- Ag2HgSiO4 in Fmm2, electrons: r²SCAN + SOC (remark: The undoped crystal's own electrons and holes change the coefficient by 10 μV/K or more up to 10¹⁹ per cm³ at 300 K, up to 10¹⁹ at 600 K and up to 10²⁰ at 900 K, and the second set's often at heavier doping and lower temperature too. Those values hang on the gap, and on giving electrons and holes the same relaxation time. r2SCAN usually makes a gap too narrow. HSE06 gives these bands a gap of 1.09 eV) peak relaxation-time-normalized power factor at 300 K 2.1 ×10¹⁰ W/(m K² s), peak relaxation-time-normalized power factor at 600 K 5.8 ×10¹⁰ W/(m K² s), peak relaxation-time-normalized power factor at 900 K 11 ×10¹⁰ W/(m K² s)
- FeB-type zirconium monosilicide: DFT-r2SCAN direction-averaged coefficient of linear thermal expansion (CLTE) at 300 K 7.5 ppm/°C, mean CLTE, 300 K to 1000 K 8.2 ppm/°C, full-QHA average linear expansion coefficient α at 300 K 7.7 ppm/°C, thermodynamic Gruneisen parameter (300 K) 1.58, thermal pressure slope α_V·K_T at 300 K 3.3 MPa/K, volumetric expansion from zero-point vibrations relative to the static lattice 0.46 % of volume [observed: ZrSi (phase not stated): linear thermal expansion coefficient = 8.3 10⁻⁶/K]
- α-tristrontium phosphate: DFT-r2SCAN static k value 15.9
- AsCu2P3Si2 in C2, monoclinic, temperature: 600 K: DFT-r2SCAN (remark: metallic, and in good metals electrons carry most of the heat; the lattice part leaves out scattering by electrons, so may be too high) κ_ph 4.9 W m⁻¹ K⁻¹, isotopically pure lattice thermal conductivity 4.9 W m⁻¹ K⁻¹, phonon thermal conductivity κ_ph in grains of size 100 nm 3.1 W m⁻¹ K⁻¹, lattice contribution to the thermal diffusivity 2.3 mm²/s, C_V 2.18 MJ/(m³ K), heat-capacity-weighted anharmonic phonon linewidth as a percentage of frequency 2.5